Calculated properties

single Au atom on suspended single-layer 1H-NbS<sub>2</sub> with one V_S in the top face
functional: r2SCAN+rVV10 on rev-vdW-DF2 geometries
remark: not checked against measurements; noisy, as this method makes the sheet falsely magnetic
through-sheet diffusion barrier from above, starting at the landing site: 3.45 eV
penetration barrier from below, relative to the landing site: 3.43 eV

one In atom on free-standing monolayer 1T-PtSe2 with two Se vacancies, one in each face and as close as they can be
functional: rev-vdW-DF2 on r2SCAN+rVV10 geometries
remark: not checked against measurements; may not be converged; a trap on the path costs more to leave; leaving the opening costs more
through-plane migration barrier across the sheet from the landing site: 0.94 eV

one Na atom on free-standing monolayer 1T-TiS2 with one S vacancy in the upper face
functional: HSE06+rVV10 on r2SCAN+rVV10 geometries
remark: not checked against measurements
through-sheet diffusion barrier from above, starting at the landing site: 3.94 eV
penetration barrier from below, relative to the landing site: 3.91 eV

single Zn atom on freestanding pristine monolayer WSe<sub>2</sub> in the 1H phase
functional: r2SCAN+rVV10
remark: not checked against measurements
through-plane migration barrier across the sheet from the landing site: 4.05 eV

one Li atom on free-standing monolayer 1H-NbS2 with two S vacancies, one in each face and as close as they can be
functional: r2SCAN+rVV10 on rev-vdW-DF2 geometries
remark: not checked against measurements; noisy, as this method makes the sheet falsely magnetic
through-plane migration barrier across the sheet from the landing site: 2.95 eV

Pt adatom on a free-standing 1H-MoSe<sub>2</sub> monolayer with a V_Se2 column vacancy (top and bottom Se of the same column missing)
functional: rev-vdW-DF2 on r2SCAN+rVV10 geometries
remark: not checked against measurements; the top is a crossing of two electronic states; leaving the opening costs more
through-plane migration barrier across the sheet from the landing site: 1.43 eV

one Rh atom on free-standing monolayer h-BN with a four-atom hole (one N and its three neighbours) whose 6 rim atoms are replaced by O
functional: rev-vdW-DF2 on r2SCAN+rVV10 geometries
remark: not checked against measurements
through-plane migration barrier across the sheet from the landing site: 0.39 eV

isolated Sc atom on substrate-free 1H-WS<sub>2</sub> single layer with two side-by-side through-thickness S divacancies
functional: r2SCAN+rVV10
remark: not checked against measurements
through-plane migration barrier across the sheet from the landing site: 3.04 eV

Ni on free-standing pristine 1L 1H-WSe<sub>2</sub> under +6% biaxial strain (tensile)
functional: r2SCAN+rVV10
remark: not checked against measurements
through-plane migration barrier across the sheet from the landing site: 0.83 eV

Ir adatom on a free-standing 1H-MoTe<sub>2</sub> monolayer with a V_Te2 column vacancy (top and bottom Te of the same column missing)
functional: RPBE on r2SCAN+rVV10 geometries
remark: not checked against measurements; leaving the opening costs more
through-plane migration barrier across the sheet from the landing site: 0.18 eV

single In atom on freestanding pristine monolayer GaSe
functional: r2SCAN+rVV10
remark: not checked against measurements
through-plane migration barrier across the sheet from the landing site: 1.98 eV

one Ni atom on free-standing monolayer h-BN with a six-atom hole (one ring) whose 6 rim atoms each carry one H
functional: r2SCAN+rVV10
remark: not checked against measurements; the atom pulls one of the sheet's from its place; leaving the opening costs more
through-plane migration barrier across the sheet from the landing site: 0.65 eV

single Cu atom on S-deficient freestanding monolayer 1H-WS<sub>2</sub>, two neighbouring S atoms removed from the top surface
functional: r2SCAN+rVV10
remark: not checked against measurements
through-sheet diffusion barrier from above, starting at the landing site: 4.19 eV
penetration barrier from below, relative to the landing site: 3.02 eV

single Nb atom on suspended single-layer 1H-WS<sub>2</sub> with one V_S in the top face
functional: rev-vdW-DF2 on r2SCAN+rVV10 geometries
remark: not checked against measurements; from below, a trap on the path costs more to leave
through-sheet diffusion barrier from above, starting at the landing site: 4.34 eV
penetration barrier from below, relative to the landing site: 1.38 eV

single Zn adatom on suspended monolayer 1H (trigonal prismatic) MoS<sub>2</sub> with one Mo site occupied by Nb
functional: r2SCAN+rVV10
remark: not checked against measurements
through-plane migration barrier across the sheet from the landing site: 5.18 eV

one Pt atom on a substrate-free 1T-TiS<sub>2</sub> single layer with an isolated S vacancy in the upper atomic plane of S
functional: RPBE on r2SCAN+rVV10 geometries
remark: not checked against measurements
through-sheet diffusion barrier from above, starting at the landing site: 1.97 eV
penetration barrier from below, relative to the landing site: 1.64 eV

single Mo atom on free-standing monolayer 1H-MoSe<sub>2</sub> with one Se of the top layer substituted by O
functional: rev-vdW-DF2 on r2SCAN+rVV10 geometries
remark: not checked against measurements; a trap on the path costs more to leave; from below, a trap on the path costs more to leave; assumes that the spin changes freely
through-sheet diffusion barrier from above, starting at the landing site: 0.67 eV

lone Ir atom on free-standing graphene with a triangular tetravacancy (central C and its three neighbours missing) singly H-terminated at its 6 rim sites
functional: r2SCAN+rVV10
remark: not checked against measurements; a trap on the path costs more to leave; leaving the opening costs more
through-plane migration barrier across the sheet from the landing site: 1.36 eV

lone Mn atom on free-standing graphene with a triangular tetravacancy (central C and its three neighbours missing) singly H-terminated at its 6 rim sites
functional: rev-vdW-DF2 on r2SCAN+rVV10 geometries
remark: not checked against measurements; assumes that the spin changes freely
through-plane migration barrier across the sheet from the landing site: 0.48 eV

lone K adatom on a suspended 1H-MoS<sub>2</sub> sheet, one layer thick, with a 21.8° tilt boundary of pentagons and heptagons with Mo-Mo bonds
functional: RPBE on r2SCAN+rVV10 geometries
remark: not checked against measurements
through-plane migration barrier across the sheet from the landing site: 8.16 eV

Ta single atom on pristine 1T-phase ZrS<sub>2</sub> monolayer, free-standing
functional: r2SCAN+rVV10
remark: not checked against measurements
through-plane migration barrier across the sheet from the landing site: 1.94 eV

one Na atom on free-standing monolayer 1T-PtSe2 with two Se vacancies, one in each face and as close as they can be
functional: HSE06+rVV10 on r2SCAN+rVV10 geometries
remark: not checked against measurements
through-plane migration barrier across the sheet from the landing site: 1.65 eV

lone tungsten adatom on suspended monolayer 1H-MoSe<sub>2</sub> with a molybdenum monovacancy
functional: r2SCAN+rVV10
remark: not checked against measurements; the atom falls into the opening, which then holds it; a hop in from further out wasn't calculated; leaving the opening costs more
through-plane migration barrier across the sheet from the landing site: 0.00 eV

one Mn atom on free-standing monolayer 1H-WS2 with O in place of one S of the upper face
functional: r2SCAN+rVV10
remark: not checked against measurements; assumes that the spin changes freely
through-sheet diffusion barrier from above, starting at the landing site: 3.76 eV
penetration barrier from below, relative to the landing site: 3.32 eV

single K atom on free-standing monolayer 1H-WSe<sub>2</sub> with a V_WSe6 vacancy complex (one W and its six Se neighbours missing)
functional: rev-vdW-DF2 on r2SCAN+rVV10 geometries
remark: not checked against measurements; the empty opening is metastable; leaving the opening costs more
through-plane migration barrier across the sheet from the landing site: 0.75 eV

single Zn atom on free-standing monolayer 1H-WS<sub>2</sub> with a V_WS6 vacancy complex (one W and its six S neighbours missing)
functional: r2SCAN+rVV10
remark: not checked against measurements; the empty opening is metastable; the atom falls into the opening, which then holds it; leaving the opening costs more
through-plane migration barrier across the sheet from the landing site: 0.00 eV

one Pd atom on free-standing monolayer 1T-ZrS2 with two S vacancies, one in each face and as close as they can be
functional: rev-vdW-DF2 on r2SCAN+rVV10 geometries
remark: not checked against measurements; the empty opening is metastable
through-plane migration barrier across the sheet from the landing site: 1.01 eV

single Pd atom on freestanding pristine monolayer InSe
functional: RPBE on r2SCAN+rVV10 geometries
remark: not checked against measurements; a trap on the path costs more to leave
through-plane migration barrier across the sheet from the landing site: 0.40 eV

single Ru adatom on suspended single-layer 1H-MoS<sub>2</sub> containing one S vacancy in its upper face, at 2% biaxial tension
functional: rev-vdW-DF2 on r2SCAN+rVV10 geometries
remark: not checked against measurements; from below, a trap on the path costs more to leave; assumes that the spin changes freely
through-sheet diffusion barrier from above, starting at the landing site: 2.91 eV
penetration barrier from below, relative to the landing site: 1.15 eV

one Cd atom on free-standing pristine monolayer 1H-MoTe2
functional: RPBE on r2SCAN+rVV10 geometries
remark: not checked against measurements; assumes that the spin changes freely
through-plane migration barrier across the sheet from the landing site: 3.01 eV

single Pt atom on suspended single-layer 1H-NbS<sub>2</sub> with one V_S in the top face
functional: rev-vdW-DF2
remark: not checked against measurements; from below, a trap on the path costs more to leave
through-sheet diffusion barrier from above, starting at the landing site: 2.26 eV
penetration barrier from below, relative to the landing site: 0.99 eV

single Sb atom on freestanding pristine monolayer WS<sub>2</sub> in the 1H phase
functional: RPBE on r2SCAN+rVV10 geometries
remark: not checked against measurements; assumes that the spin changes freely
through-plane migration barrier across the sheet from the landing site: 8.48 eV